First-principles data

Crystal  Symmetry  Case  Functional  Remark  Result  measured
thenardite-type cadmium orthosilicate  -  -  GW (G0W0@r2SCAN)  -  computed direct band gap 3.425 eV  -
BaFeSi3  I4mm  -  TM  -  DOS near EF (about ±0.4 eV) 0.836 states/eV per atom  -
YB6  Pm-3m  -  PBEsol  -  length of lattice vector a 4.075 Å  a = 4.113 Å (cubic, CsCl type)
PdIn4  P4/nbm  (001) surface plane, t_film = 5.8 Å  PBEsol  doubtful: the k-mesh, or the interpolation on it, may be too coarse  WF 4.18 eV  -